Simulation summary

Formula	Space group	System	Theory	Remark	Result
Ba4BiO6	R-3c	+1.2% biaxial strain in the (10-10) plane	PBEsol	-	volume 19 Å³ per atom
Sr2ZrTiO6	P2_1/c	on the lattice of Sr2ZrSnO6	PBEsol	doubtful	mh* (harmonic average over directions) 3.386 m₀
NbSiC2	P6_3mc	-	LDA	-	density of states within about 0.2 eV of the Fermi energy 0.424 states/eV per atom
Si3Ge4	C2/m	-	SCAN	doubtful	electron effective mass m* 0.27 m₀
Be2F3I	Cm	+0.5% uniaxial strain along [010]	PET-OMAD-S+D3(BJ) (machine-learned potential)	-	volume 18 Å³ per atom
CoNiV2P4	P-3m1	-	SevenNet-l3i5 (machine-learned potential)	-	formation energy from the elements -0.6 eV atom⁻¹
TaPt3Se8	C2/m	at 6 GPa	HSE06+D3(BJ)	-	calculated bandgap energy 0.0 eV
WMo6	C2/m	-0.8% biaxial strain in the (001) plane	r2SCAN	-	density of states within about 0.2 eV of the Fermi energy 0.565 states/eV per atom; strain energy 2.928 meV/atom; average of the two in-plane principal stresses (tension taken as positive) -3.546 GPa
SnPtS3Te	P3m1	-1.6% uniaxial strain along [11-20]	HSE06	-	density of states within about 0.2 eV of the Fermi energy 0.171 states/eV per atom
Y4Pt3Ga	Pmm2	-1% biaxial strain in the (001) plane	HISS+SOC	-	volume 22 Å³ per atom
TiNiAl3	P3m1	-	SevenNet-l3i5 (machine-learned potential)	-	lowest zone-center optical phonon frequency (negative if imaginary) 115.8 cm⁻¹
Sr4Zn8SnGeSi6	I-42m	at 5 GPa	PBEsol	-	volume 18 Å³ per atom
CoNi	P-3m1	-	PET-OMat-S (machine-learned potential)	-	formation energy from the elements 0.0 eV atom⁻¹
SrCaPb2Te4	Cmmm	-	HSE06	-	volume 35 Å³ per atom
CaTiH6	R-3	-	RPA@r²SCAN	doubtful: it includes the strain energy of another functional's geometry	formation energy from the elements 0.1 eV atom⁻¹
NbAl6	C2/m	+1.6% uniaxial strain along [001]	PBEsol+DMFT	-	largest long-lived d-shell local moment in the paramagnetic state 0.098 μB; instantaneous d-shell moment (maximum over sites) 1.734 μB; quasiparticle mass enhancement 1.036